First-principles data

When ZrSnSe₂S₂ [Pmn2₁, orthorhombic] is calculated with r²SCAN+rVV10, the monolayer EA is 6.21 eV, the vertical distance between the top and bottom atoms of a layer is 3.20 Å, the bulk layer spacing d is 6.10 Å and the shortest interlayer contact distance d_min is 3.65 Å.
When EuYbI₄ [P2/m, monoclinic] is calculated with r²SCAN+rVV10, the monolayer EA is 3.03 eV, the single-layer total magnetization is 7 μB per formula unit, the vertical distance between the top and bottom atoms of a layer is 3.66 Å, the strain ε of the layer when freed from the bulk is 0.0 %, the bulk layer spacing d is 6.99 Å and the shortest interlayer contact distance d_min is 4.21 Å.
We ran r²SCAN+rVV10 on MgSnI₄ [C2/m, monoclinic] and found that its monolayer EA is 3.23 eV, its vertical distance between the top and bottom atoms of a layer is 3.58 Å, its bulk layer spacing d is 6.92 Å and its shortest interlayer contact distance d_min is 4.12 Å.
When Ta₂W₂O₁₁ [R3̄m, rhombohedral] is calculated with r²SCAN+rVV10, the monolayer EA is 5.79 eV, the vertical distance between the top and bottom atoms of a layer is 9.13 Å, the strain ε of the layer when freed from the bulk is 0.6 %, the bulk layer spacing d is 8.33 Å and the shortest interlayer contact distance d_min is 3.17 Å.
When Mn₂HfSe₆ [C2/m, monoclinic] is calculated with r²SCAN+rVV10, the monolayer EA is 5.12 eV, the vertical distance between the top and bottom atoms of a layer is 3.13 Å, the bulk layer spacing d is 6.03 Å and the shortest interlayer contact distance d_min is 3.66 Å.
We ran r²SCAN+rVV10 on Cu₂PtCl₆ [R3̄, rhombohedral] and found that its monolayer EA is 5.23 eV, its vertical distance between the top and bottom atoms of a layer is 2.74 Å, its strain ε of the layer when freed from the bulk is 0.5 %, its bulk layer spacing d is 5.70 Å and its shortest interlayer contact distance d_min is 3.60 Å.
When CmOI [P4/nmm, tetragonal] is calculated with r²SCAN+rVV10, the monolayer EA is 3.11 eV, the vertical distance between the top and bottom atoms of a layer is 6.07 Å, the strain ε of the layer when freed from the bulk is 0.0 %, the bulk layer spacing d is 9.19 Å and the shortest interlayer contact distance d_min is 4.24 Å.
We ran r²SCAN+rVV10 on LiUBr₄ [C2/m, monoclinic] and found that its monolayer EA is 3.51 eV, its vertical distance between the top and bottom atoms of a layer is 3.30 Å, its bulk layer spacing d is 6.29 Å and its shortest interlayer contact distance d_min is 3.91 Å.
We ran r²SCAN+rVV10 on GeVTe₃ [P1̄, triclinic] and found that its monolayer EA is 4.98 eV, its vertical distance between the top and bottom atoms of a layer is 3.54 Å, its bulk layer spacing d is 6.81 Å and its shortest interlayer contact distance d_min is 3.97 Å.
When Tl₂GeTeO₆ [R3, rhombohedral] is calculated with r²SCAN+rVV10, the monolayer EA is 2.39 eV, the vertical distance between the top and bottom atoms of a layer is 5.34 Å, the strain ε of the layer when freed from the bulk is -0.3 %, the bulk layer spacing d is 7.27 Å and the shortest interlayer contact distance d_min is 3.53 Å.
We ran r²SCAN+rVV10 on PdPt₂Se₆ [P3̄1m, trigonal] and found that its monolayer EA is 4.63 eV, its vertical distance between the top and bottom atoms of a layer is 2.66 Å, its strain ε of the layer when freed from the bulk is -1.8 %, its bulk layer spacing d is 5.04 Å and its shortest interlayer contact distance d_min is 3.25 Å.
When GeAsTe [Pnna, orthorhombic] is calculated with r²SCAN+rVV10, the monolayer EA is 3.72 eV, the vertical distance between the top and bottom atoms of a layer is 3.91 Å, the bulk layer spacing d is 6.42 Å and the shortest interlayer contact distance d_min is 3.74 Å.